Calculated properties

compound, space group, theory, result
GaAuNbTi, "Pmmm, #47", DFT (r2SCAN), average QTAIM charge of Ti 1.28 e; average QTAIM charge of Nb 0.61 e; average QTAIM charge of Au -1.54 e; average QTAIM charge of Ga -0.35 e
C4H8ClF2NO2, P21/c, r2SCAN+rVV10, average QTAIM charge of C 0.78 e; average QTAIM charge of H 0.33 e; average QTAIM charge of O -1.24 e; average QTAIM charge of N -1.14 e; average QTAIM charge of Cl -0.76 e; average QTAIM charge of F -0.68 e
RhNbP, "P-62m, #189", DFT (r2SCAN), average QTAIM charge of Nb 1.36 e; average QTAIM charge of Rh -0.52 e; average QTAIM charge of P -0.84 e
C15H9F3O2, P21, r2SCAN+rVV10, average QTAIM charge of C 0.23 e; average QTAIM charge of H 0.10 e; average QTAIM charge of O -1.18 e; average QTAIM charge of F -0.69 e